formula	symmetry	system	functional	remark	result
AlN(0001) surface with three F atoms per four surface Al atoms	-	surface F atom (bonded to 2 Al; 0.5 Å below the surface's top heavy atom; one of 6 alike)	HSE06 ΔSCF on r2SCAN+rVV10 geometries	its lab check passed, but had no case like this; the slab has an unscreened polarization field	F 1s BE (vs. E_vac, one-point calibration to experiment) 692.06 eV
Si dangling bond (three O back bonds) near the SiO2/Si(111) interface (model 2)	-	1.2 Å into the amorphous SiO2 from interface 1	HSE06 hybrid DFT	one site in one model; this method missed its lab check	ε(+1/0) − E_VBM, Si 0.28 eV; trap level depth Ec − Et for the +1/0 transition, relative to Ec of silicon 0.85 eV; Fermi level above the amorphous SiO2 VBM at which charge states +1 and 0 have equal formation energy 4.05 eV; (+1/0) charge transition level below the CBM of amorphous SiO2 3.42 eV
amorphous 1:1:2 indium-gallium-zinc oxide	-	In atom (bonded to 6 O at 2.05 to 2.33 Å), defect-free, quenched sample 4	LAK on r2SCAN geometries	such values missed their lab check, which had only other elements; a learned potential made the glass	C_Q(¹¹⁵In) -277 MHz
Ta	Im-3m	interstitial Cl atom, most stable site, Cl next to 6 Ta, Cl taken from Cl2 gas	r2SCAN+rVV10 on rescaled r2SCAN geometries	not checked against measurements	dissolution energy neglecting zero-point vibrations 1.28 eV; energy of solution corrected for zero-point vibrations using r2SCAN frequencies 1.34 eV
monoclinic HfO2	-	W dopant on a Hf site, charge -1, spin 3/2, about C1 symmetry, nucleus: O with 3 Hf at 2.12 to 2.26 Å and 1 W at 2.22 Å, 2.22 Å from the atom with the most spin	r2SCAN on HSE06 geometries	in a test radical the isotropic part was over 25% off the all-electron value	¹⁷O isotropic hyperfine coupling constant -5.71 MHz; axial component of the ¹⁷O hyperfine tensor, (A∥ − A_iso)/2 1.39 MHz
LaRh3	R-3m	r2SCAN structure	r2SCAN + Boltzmann transport with a constant relaxation time	this method missed its lab check on Hall coefficients for a constant mean free path	295 K ordinary Hall coeff. (low field, B along a, − for electrons, + for holes) 1.11 ×10⁻¹⁰ m³/C; ordinary part of the weak-field Hall coefficient at 295 K for H//c (RH < 0 if electron-like) 1.64 ×10⁻¹⁰ m³/C; ordinary Hall coefficient R0 in the weak-field limit at 295 K, averaged over directions (negative for electron-like carriers) 1.29 ×10⁻¹⁰ m³/C
wurtzite Ga0.75Sc0.25N with B on 16.7% of the cation sites	-	stress-free, one quasi-random Ga28Sc12B8N48 cell, uniform polarization reversal through the layered hexagonal structure	DFT (PBEsol)	the same calculation in r2SCAN+rVV10 missed its lab check; real films switch at far lower fields	intrinsic Ec from the steepest slope of the path (forward) 27.6 MV/cm; intrinsic coercive field for backward switching, from the steepest slope of the energy path 24.6 MV/cm
beta-Si3N4	-	Zr hopping between interstitial positions, path: the lowest for long-range travel along one line, charge +2	r2SCAN meta-GGA	the supercell may bias an open shell's anisotropy; not checked against measurements	migration barrier at a hydrostatic volumetric strain of -1.5% 0.743 eV; migration barrier at a hydrostatic volumetric strain of +1.5% 0.758 eV; migration energy at -2% biaxial strain in the (001) plane 0.838 eV; migration energy at +2% biaxial strain in the (001) plane 0.658 eV; activation energy for migration in the most favorable orientation, uniaxially stressed along [100] to -1% strain 0.721 eV; activation energy for migration in the most favorable orientation, uniaxially stressed along [100] to +1% strain 0.681 eV
CH3N(CH2)CH2CH2N(CH3)CH3* → CH3N(CH)CH2CH2N(CH3)CH3* + H* on Al/Ni-terminated NiAl(110)	-	-	harmonic transition-state theory on optB88-vdW//rev-vdW-DF2	the same calculation in rev-vdW-DF2 missed its lab check on barriers	log10 of the forward rate coefficient in s⁻¹ at 200 °C 6.6; log10 of the forward rate coefficient in s⁻¹ at 300 °C 7.7; log10 of the forward rate coefficient in s⁻¹ at 400 °C 8.5; 300 °C reverse rate constant per site at unit coverages, log10(k/s⁻¹) 8.3
adsorbate-free cubic-phase TaN(100) with structural distortion	-	surface Ta atom (bonded to H and 5 N; 0.5 Å below the adsorbate-free surface's top heavy atom) beside reacted SiHMe3 (split into C3H9Si (on N) and H (on Ta)), coverage 0.65 per nm²	RPBE ΔSCF on r2SCAN+rVV10 geometries	its lab check passed, but had no case like this; the thin slab distorts; the surface is metastable, as it has a lower form; the slab is probably too thin, so it may be 0.4 eV off; other products may be lower	Ta 4f7/2 core-level shift with respect to the substrate line -0.44 eV
metathesis reaction CuCl + AlI3 → CuI + AlClI2 in the gas phase	-	-	ωB97X-D3(BJ)	-	r(Cu–Cl) of the reacting bond in the first reactant 2.08 Å; first-reactant Mayer bond order for the Cu–Cl bond that undergoes reaction 0.94; Hirshfeld charge of Cu in the first reactant 0.42 e; d(Al–I) of the reacting bond in the second reactant 2.43 Å; Al–I Mayer bond order in the second reactant (reacting bond) 1.29; Hirshfeld charge on Al in the second reactant 0.35 e
*C2H5 + *O → *CH3CH + *OH on Mo(321)	-	-	optB88-vdW//rev-vdW-DF2	the same calculation in rev-vdW-DF2 missed its lab check	Ea relative to separately adsorbed reactants 1.39 eV
Si(100)-(2×1):H (one H on each dimer atom) after adsorbing 5.1 HF per nm²	-	reaction HF(g) → HF(surface, split or whole), 1.18 nm² cell	rev-vdW-DF2//r2SCAN+rVV10	r2SCAN+rVV10 missed its lab check on metals; a rebuilt layer, which a real surface needn't reach	mean energy change of the reaction on going from zero to this coverage -1.27 eV; mean reaction energy between 3.4 nm⁻² and this coverage -1.33 eV
amorphous In-Ga oxide (In:Ga = 2:1)	-	O vacancy (charge +1; the missing O was bonded to 2 In and 1 Ga; nearest metals Ga at 1.8 Å, In at 2.2 Å, In at 2.6 Å, In at 3.2 Å and In at 3.4 Å)	HSE06 hybrid DFT	not checked against measurements; a learned potential made the glass; it may ionize in a larger cell	energy with respect to the mean of the two adjacent charge states (positive means this state is never stable) 0.74 eV
single Sb atom on unsupported 1H-phase TaS2 monolayer with one Ta atom removed	-	-	r2SCAN+rVV10 on rev-vdW-DF2 geometries	not checked against measurements; a trap on the path costs more to leave; leaving the opening costs more; noisy, as this method makes the sheet falsely magnetic	ΔE‡ for passage through the sheet, relative to the landing site 1.13 eV
an adatom of H on free-standing monolayer MoSi2N4	-	-	r2SCAN+rVV10	depends on the cell's size; not checked against measurements	formation energy of the neutral defect relative to gas-phase H2 1.71 eV